1. free-standing (-111) slab of monoclinic (P21/c) Hf0.5Zr0.5O2 with 6 cation layers, Hf and Zr in alternate planes, bare, doped with 1 La for Hf and 1 F for O per 44 Å² cell, dopants in the outermost cation layer: r²SCAN on r²SCAN+rVV10 geometries (remark: the same calculation in r2SCAN+rVV10 missed its lab check) E_seg(La) relative to mid-slab sites (negative if the segregated site is preferred) -2.500 eV per La
2. free-standing (-111) slab of monoclinic (P21/c) HfO2 with 6 cation layers, 2×1 cell, bare, doped with 2 La for Hf and 1 O vacancy per 87 Å² cell, dopants in the second cation layer: r²SCAN+rVV10 (remark: this method missed its lab check) E_seg(La) relative to mid-slab sites (negative if the segregated site is preferred) -0.131 eV per La
3. substrate-free GeO2 film (tetragonal rutile, P42/mnm) with (110) orientation and 6 layers of cations, 2×1 cell, bare, doped with 2 La for Ge and 1 O vacancy per 36 Å² cell, dopants in the second cation layer: PBEsol on r²SCAN+rVV10 geometries (remark: the same calculation in r2SCAN+rVV10 missed its lab check) E_seg(La) relative to mid-slab sites (negative if the segregated site is preferred) 0.002 eV per La
4. free-standing (001) slab of polar orthorhombic (Pca21) ZrO2 with 6 cation layers, polar axis c, 1×2 cell, with 2 × (OH⁻ added on the positive face and H⁺ added on the negative face), doped with 1 La for Zr and 1 F for O per 53 Å² cell, dopants in the outermost cation layer at the polarization's negative face: one-shot HSE06 on r²SCAN+rVV10 orbitals and geometries (remark: the same calculation in r2SCAN+rVV10 missed its lab check; includes a rearrangement of a face with the dopants in the middle) E_seg(La) relative to mid-slab sites (negative if the segregated site is preferred) -1.648 eV per La